Crystal & Space group & System & Theory & Remark & Result \\
\hline
InGa2BP4 & Imm2, orthorhombic & - & PET-OMAD-S (machine-learned potential) & - & volume 19 Å³/atom \\
HfV2WO10 & P4, tetragonal & - & mTASK & doubtful: the cell's symmetry or starting geometry may have kept it from a lower structure & onset of strong absorption (10 per μm) 3.878 eV \\
Fe4CoAl2 & R-3m, rhombohedral & external pressure of 4 GPa & DFT-PBEsol & - & change in volume -2.125 % \\
Sr4CoAg3 & R-3m, rhombohedral & - & DFT-HSE06 & not the ground state & net magnetic moment 0.2 μB/atom \\
Ti3Te & Pm-3n, cubic & uniaxial strain ε = +2% along [001] & DFT-HSE06 & - & density of states within about 0.2 eV of the Fermi level 1.057 states/eV per atom; energy relative to the unstrained cell -0.426 meV/atom; uniaxial stress, positive in tension 1.042 GPa \\
Li7Pt2 & P-31m, trigonal & - & BEEF-vdW & - & density of states within about 0.2 eV of the Fermi level 0.437 states/eV per atom \\
Y2TiNiSi2 & P-4m2, tetragonal & - & DFT-PBEsol & - & net magnetic moment 0.1 μB/atom \\
Al2PAs & P1 & - & TASK & - & calculated band gap 2.2 eV \\